DFT results

Within r2SCAN meta-GGA, Co diffusion along the Ir(111)/Ti-terminated TiN(111) coincidence interface (16:13 surface unit cells, twist angle 13.9°, in-plane strain in TiN of 0.8% and 0.8%) (remark: this method missed its lab check; an idealized interface) is found to have a segregation energy from its most stable site in bulk Ir (negative if bound) of -0.10 eV.

Au diffusion along the Σ11 (113)[1-10] symmetric tilt grain boundary in fcc Ir was studied in DFT (PBEsol) (remark: the same calculation in r2SCAN missed its lab check), where its segregation energy from its most stable site in bulk Ir (negative if bound) equals -0.43 eV.